When the splitting of surface-bound HI into hydrogen and iodine adatoms on the (110) face of molybdenum precovered with 10.7 oxygen atoms per square nanometer (slab area 1.12 × 10⁻¹⁴ cm² per cell) is calculated with r²SCAN+rVV10//rev-vdW-DF2 (remark: the same calculation in rev-vdW-DF2 missed its lab check on clean surfaces' barriers; the layer rearranges into a lower form than its reference; the layer has a lower arrangement that the search missed; the saddle is mainly another motion than the bond's breaking), the transition-state energy relative to the separately adsorbed products is 2.22 eV.